{"formula": "Ga1 N10 Sc6 Y3", "sg": "Amm2, #38", "xc": "DFT-PBEsol", "mean distance from Y to its 6 nearest neighbours [Å]": 2.343}
{"formula": "Ga3 N10 Sc6 Y1", "sg": "Amm2, #38", "xc": "DFT-PBEsol", "mean distance from Y to its 6 nearest neighbours [Å]": 2.259}
{"formula": "YInSc3N5", "sg": "Cm", "xc": "DFT-PBEsol", "mean distance from Y to its 6 nearest neighbours [Å]": 2.346, "mean distance from In to its 6 nearest neighbours [Å]": 2.342}